First-principles data

formula	symmetry	method	result
BaMgIrSi	P4/nmm	DFT (r2SCAN)	σ<sub>abs</sub>/V for a small spherical nanoparticle in water at λ = 400–700 nm 26 μm²/μm³; σ<sub>abs</sub>/V for a small spherical nanoparticle in water at λ = 700–1350 nm 8.2 μm²/μm³
Pb2Mn2O5	Pnma	r2SCAN+U	Pb 6s electron count per atom (filled states) 1.8; lead 6s band centre (filled states only, valence band top at zero) -6.47 eV; Pb 6p electron count per atom (filled states) 1.0; lead 6p band centre (filled states only, valence band top at zero) -3.56 eV; Mn 3d electron count per atom (filled states) 4.9; manganese 3d band centre (filled states only, valence band top at zero) -3.77 eV